Calculated properties

## InGaTe2 in Cm
rev-vdW-DF2 results
mean distance between the tellurium site and the 3 closest atoms: 2.832 Å

## ScIn$_2$AlN$_4$ in #38
HSE06 hybrid DFT results
computed band-gap energy: 2.3 eV

## Ag6CuNiIn4 in Cm
r2SCAN meta-GGA results
K$_0$: 90 GPa

## BaSr7Si16 in Pm
HSE06 hybrid DFT results
computed smallest valence-to-conduction band gap at the same k-point: 1.238 eV

## ordered MgTe$_{0.25}$S$_{0.75}$ in #8
DFT (PBEsol) results
remark: doubtful
m$_h$* (harmonic average over directions): 0.611 m₀

## MoPd$_2$ in #139
r2SCAN meta-GGA results
density of states within about 0.2 eV of the Fermi energy: 0.852 states/eV per atom
mean magnitude of the group velocity on the Fermi surface: 2.106 10⁵ m/s
polarization-averaged intraband plasma energy: 2.949 eV
ab-plane unscreened plasma frequency: 2.675 eV
intraband plasma frequency ω$_p$ (E ∥ c): 3.431 eV
(ρλ)_avg over directions: 17.43 10⁻¹⁶ Ω m²

## YSbV2O8 in I-4m2
r2SCAN meta-GGA results
remark: without LO-TO splitting
highest phonon wavenumber at q = 0 (without LO–TO splitting): 896 cm-1

## InGaPBi in #156
r2SCAN meta-GGA results
volume per atom: 29 Å³/atom